Calculated properties

Compound & Symmetry & Case & Functional & Remark & Result \\
\hline
substitutional defect Lu_Mo in an unsupported 2H-MoS$_2$ sheet one monolayer thick & - & - & HSE06 & such values missed their lab check & (1+/0) donor level above the valence band -0.03 eV; donor ionization energy (1+/0) 2.25 eV; charge-state transition energy E(+1/0) on the absolute vacuum scale -6.40 eV; acceptor ionization energy (0/1-) 1.02 eV; (0/1-) acceptor level below the conduction band 1.20 eV; charge-state transition energy E(0/-1) on the absolute vacuum scale -5.35 eV \\
wurtzite GaN & P63mc & B on Ga's site next to Li on Ga's site, net spin 1 μB at charge +1 and 0 μB at charge 0, in a metastable form at charge +1 & HISS & the same atoms are lower as another defect; this method missed its lab check & (1+/0) donor level above the valence band 0.69 eV; donor ionization energy (1+/0) 3.36 eV \\
MgZnO2 & Pmc21 & K on Zn's site, an ordered alloy & r2SCAN with HSE06 band edges + a polaron self-interaction correction & the host's gap may be too narrow; this method missed its lab check & acceptor ionization energy (0/1-) 1.46 eV; (0/1-) acceptor level below the conduction band 2.40 eV \\
rhombohedral LaAlO3 & R-3c & Ta on La's site & HSE06 & spin-orbit coupling matters here, and is left out; less sure for a partly filled d or f shell; r2SCAN misplaces the host's 4f levels; the host's gap may be too narrow & (2+/1+) double donor level above the valence band 3.52 eV; (2+/1+) double donor level below the conduction band 1.96 eV; (1+/0) donor level above the valence band 4.11 eV; donor ionization energy (1+/0) 1.37 eV; acceptor ionization energy (0/1-) 5.22 eV; (0/1-) acceptor level below the conduction band 0.26 eV \\